1. AcAl12 [I4/mmm], (321) surface: r2SCAN meta-GGA surface formation energy 0.96 J/m2
2. CuV2O6 [P-1], (01-1) surface: r²SCAN+U surface formation energy 0.50 J/m2
3. ordered SnSe0.0625S1.9375 (11-23) [R3m, #160]: r2SCAN meta-GGA surface formation energy 0.43 J/m2
4. rocksalt lead monotelluride (110) [Fm-3m, #225]: r²SCAN+rVV10 surface formation energy 0.44 J/m2
5. KBiP2S6 (10-1) [P2_1, #4]: r2SCAN meta-GGA surface formation energy 0.15 J/m2
6. Pd4Cu3 (110) [C2/m, #12]: r2SCAN meta-GGA surface formation energy 1.58 J/m2
7. Y2AlH2 (103) [I4/mmm, #139]: r2SCAN meta-GGA surface formation energy 1.16 J/m2
8. Ta2NbRh3 (111) [Pmma, #51]: r2SCAN meta-GGA surface formation energy 2.48 J/m2
9. Ca2MnSi2O7 (211) [P-42_1m, #113]: r2SCAN meta-GGA surface formation energy 1.04 J/m2
10. HfWSi (210) [Pnma, #62]: r2SCAN meta-GGA surface formation energy 2.35 J/m2
11. Sc2Ti3Ge4 (010) [Pnma, #62]: r2SCAN meta-GGA surface formation energy 1.48 J/m2
12. SrCu4Au8 [I4/mmm], (101) surface: r2SCAN meta-GGA surface formation energy 1.07 J/m2
13. YIrSi3 (101) [I4mm, #107]: r2SCAN meta-GGA surface formation energy 1.37 J/m2
14. Ti4Cd2N (331) [Fd-3m, #227]: r2SCAN meta-GGA surface formation energy 1.37 J/m2
15. MgIn2GeN4 (100) [Pmn2_1, #31]: r²SCAN+rVV10 surface formation energy 1.87 J/m2
16. W3I7 (11-1) [C2/c, #15]: r2SCAN meta-GGA (remark: may be polar) surface formation energy 0.12 J/m2
17. Mn2FeCoP2 (021) [Pmc2_1, #26]: r2SCAN meta-GGA surface formation energy 1.87 J/m2
18. Li3MnGa4 [I4/mmm], (116) surface: r2SCAN meta-GGA (remark: perhaps lowered by a distortion) surface formation energy 0.75 J/m2
19. Ag2CuPO4 (1-10) [P1, #1]: r2SCAN meta-GGA surface formation energy 0.52 J/m2
20. Ti2Te (201) [Pnma, #62]: r2SCAN meta-GGA surface formation energy 1.05 J/m2
21. Zr8C4O3 (0001) [R-3m, #166]: DFT-LDA surface formation energy 1.85 J/m2
22. Bi17W3O34 [P1], (010) surface: r2SCAN meta-GGA (remark: perhaps lowered by a distortion) surface formation energy 0.47 J/m2
23. InAl7N8 [Cm], (021) surface: r2SCAN meta-GGA surface formation energy 2.16 J/m2
24. AgZn3InS5 [C2221], (401) surface: r²SCAN+rVV10 (remark: perhaps lowered by a distortion) surface formation energy 0.65 J/m2
25. half-Heusler MgPtSb (331): r2SCAN meta-GGA surface formation energy 0.99 J/m2
26. alacranite (As8S9) [P2/c], (100) surface: r²SCAN+rVV10 surface formation energy 0.16 J/m2
27. KNiIO6 [P312], (10-11) surface, no spin: r²SCAN+U (remark: may be polar) surface formation energy 0.71 J/m2
28. La2Pt3Si [Pmm2], (110) surface: r2SCAN meta-GGA surface formation energy 1.07 J/m2
29. BiGa3Te2 [I4/mmm], (211) surface: RPBE (remark: perhaps lowered by a distortion) surface formation energy 0.04 J/m2
30. BaMgTe2 (001) [Pnma, #62]: r2SCAN meta-GGA surface formation energy 0.44 J/m2
31. Ti11RhB24 [R-3m], (01-11) surface: r2SCAN meta-GGA surface formation energy 2.98 J/m2
32. rutile-type tantalum(IV) oxide (101): r2SCAN meta-GGA surface formation energy 1.31 J/m2